DFT results

[HISS] an O vacancy near the interface of monoclinic HfO2(001) on amorphous SiO2, 1.7 Å into the monoclinic HfO2 from interface 2, at a site bonded to 3 Hf (remark: one site in one model; a metastable level in HSE06; the same calculation in HSE06 missed its lab check): transition level above valence band of monoclinic HfO2 (0/-1) = 6.36 eV, transition level above valence band of monoclinic HfO2 (-1/-2) = 6.28 eV